DFT results

## B1 cesium iodide
r²SCAN+rVV10 results
ΔE$_f$: -1.8 eV/atom
measured: CsI (Pm-3m): formation enthalpy = -1.796 eV/atom (298 K)

## hexagonal FrAs$_4$O$_6$I (space group P6/mmm)
r²SCAN+rVV10 results
E$_{hull}$: 0.0 meV atom⁻¹
density ρ: 5.16 g cm⁻³
formation enthalpy with spin-orbit coupling: -1.405 eV/atom

## Y3ZrPd12 (space group P4/mmm)
r2SCAN results
n(Y 4d) per atom summed over filled states: 2.0
E$_F$-referenced center of mass of the occupied Y 4d partial DOS: -2.80 eV
n(Zr 4d) per atom summed over filled states: 2.7
E$_F$-referenced center of mass of the occupied Zr 4d partial DOS: -3.10 eV
n(Pd 4d) per atom summed over filled states: 9.3
E$_F$-referenced center of mass of the occupied Pd 4d partial DOS: -2.73 eV

## monoclinic Be$_2$HgCsF$_8$ (space group C2/m)
r2SCAN results
Neel temperature: 0.68 K
mean-field ordering temperature: 6.0 K
paramagnetic Curie temperature θ$_p$: -5.7 K
energy span of the magnon dispersion: 3.2 meV
largest spin-wave velocity: 2.6 km/s

## tetragonal zinc aluminum selenide (ZnAl$_2$Se$_4$) (space group I$\bar{4}$2m)
r2SCAN results
ΔE$_f$: -1.0 eV/atom

## orthorhombic IrNiFeTa (space group Pmmm)
r2SCAN results
color coordinate L*: 83
color coordinate a*: -1
b* coordinate in CIELAB colour space: 0.00
CIELAB chroma C*: 1

## AgCuFeF6 (space group C2/c)
r²SCAN+U results
E$_{hull}$: 41 meV atom⁻¹
density ρ: 4.57 g cm⁻³

## Zr4GeC2Bi (space group P-6m2)
r2SCAN results
DOS at E$_F$: 0.45 per eV per atom